With r2SCAN meta-GGA, we obtain for Mg₃Rh₃CuGa₂ (space group P6̄2m) a shortest Mg–Cu bond length of 2.49 Å, a shortest Mg–Ga bond length of 2.61 Å and a shortest Rh–Ga bond length of 2.67 Å. Calculations on ScNi₂In₂ (space group P3̄m1) with r2SCAN meta-GGA yield a 400–700 nm absorption cross section per volume of a sphere in water in the small-particle limit of 13 μm²/μm³ and a 700–1350 nm absorption cross section per volume of a sphere in water in the small-particle limit of 6.1 μm²/μm³. With r2SCAN+rVV10, we obtain for RbTlIBr (space group P4/mmm) a heat of formation of -1.3 eV atom⁻¹. With r2SCAN meta-GGA, we obtain for Sr2GaSn6 (space group Amm2) a lightness (L*) of 83, a color coordinate a* of 1, a colour coordinate b* of 5 and a metric chroma C*ab of 5.